DFT results

formula  functional  segregation energy with respect to a bulk site [eV]  change in n-type Schottky barrier height [eV]
sample 1 of the junction between amorphous Ti$_{0.50}$Si$_{0.50}$ and the underlying Si with one P atom in an interstice of the film (site 2, coordination shell of 1 Ti and 4 Si)  r2SCAN (VASP, unrelaxed)  1.94  0.08